1. tin sulfide SnS2 (space group R-3m), substitutional nitrogen on the sulfur site (N_S), Wyck. 6c, x/a = 0, y/b = 0, z/c = 0.14: HSE06 trap level Et − Ev (2+/+) 0.41 eV, trap depth Ec − Et (2+/+) 1.86 eV, trap level Et − Ev (+/0) 0.93 eV, trap depth Ec − Et (+/0) 1.33 eV, trap level Et − Ev (0/-) 1.36 eV, trap depth Ec − Et (0/-) 0.91 eV
2. Li2MgBr4 (space group Cmmm), Sc on Mg's site: HSE06 trap level Et − Ev (+/0) 3.98 eV, trap depth Ec − Et (+/0) 1.82 eV, trap level Et − Ev (0/2-) 5.76 eV, trap depth Ec − Et (0/2-) 0.04 eV
3. TeSe (space group P1), (012) surface, ending in half a plane of Te over Te and, on the other side, ending in half a plane of Te over Se: r2SCAN+rVV10 average surface energy 0.29 J/m2, half the trace of the mean surface stress tensor (tensile positive) 0.2 N/m
4. tin oxide SnO (space group P4/nmm), potassium diffusing interstitially, tetragonal, q=+1: HSE06 migration barrier within the (0 0 1) plane 0.39 eV
5. samarium ruthenium boride SmRu2B2 (space group Fddd), (001) face, Ru termination above SmB2: r2SCAN work function 3.5 eV
6. KZr(HPO4)(PO4) (space group P2/c), Cl on O's site, site 4g at 0.25 0.29 0.21: HSE06 trap level Et − Ev (+/-) 4.51 eV, trap depth Ec − Et (+/-) 1.67 eV
7. PbSnTe2 (space group R-3m), (10-11) surface, ending in half a plane of Sn over Te: r2SCAN+rVV10 surface energy σ 0.4 J/m2
8. Hf-Rh-Ga compound HfRhGa (space group P-62m): r2SCAN nearest-neighbour bond length d(Rh–Ga) 2.58 Å, nearest-neighbour bond length d(Hf–Rh) 2.77 Å
9. HfO2 (space group Pca21), Al on Hf's site next to Zr on Hf's site: HSE06 binding energy of the complex (EF = Ev + Eg/2, > 0 is attractive) 0.02 eV, binding energy of the complex (n-type limit, EF = Ec, > 0 is attractive) -0.40 eV, binding energy of the complex (neutral defects, > 0 is attractive) 0.01 eV
10. AgZn2InTe4 (space group I-42m), (001) surface, ending in half a plane of Zn over 2 Te: r2SCAN+rVV10 mean of the two principal surface stresses (tension positive) 0.0 N/m
11. MgGeAs2 (space group I-42d), substitutional chromium on the magnesium site (Cr_Mg), in the growth limit that most favours this defect: r2SCAN with HSE06 band edges ΔHf (EF = E_VBM + Eg/2) 0.93 eV
12. ScPtSi (space group Pnma), (100) surface, ending in half a plane of Sc over PtSi: r2SCAN perpendicular relaxation of the outermost scandium atoms away from the slab's central plane -0.33 Å